Crystal & System & Method & Remark & Result \\
\hline
oxygen substituting for carbon with added hydrogen close to the interface of SiO$_{2}$ with the (0001) and (000-1) faces of 4H-SiC & 4.2 Å inside 4H-SiC from interface 1, SiO$_{2}$/4H-SiC on the (0001) Si face & HISS & one site in one model; one charge is only metastable; the same calculation in HSE06 missed its lab check & +2/+1 CTL referenced to the 4H-SiC VBM -0.93 eV \\
vacancy on the Si site near the Al$_{2}$O$_{3}$-on-4H-SiC(0001) interface & d = 0.8 Å into 4H-SiC at interface 1 (Si face (0001) facing Al$_{2}$O$_{3}$), bonds to 3 C + 1 O & HSE & one site in one model; a metastable level; includes a wider rearrangement of the stack; a broken-symmetry spin state; this method missed its lab check & -1/-2 CTL referenced to the 4H-SiC VBM 1.81 eV; -1/-2 transition level below the CBM of 4H-SiC 1.33 eV; (-1/-2) charge transition level above the VBM of amorphous Al$_{2}$O$_{3}$ 3.41 eV; thermodynamic transition level (-1/-2), energy below the conduction band minimum of amorphous Al$_{2}$O$_{3}$ 2.03 eV \\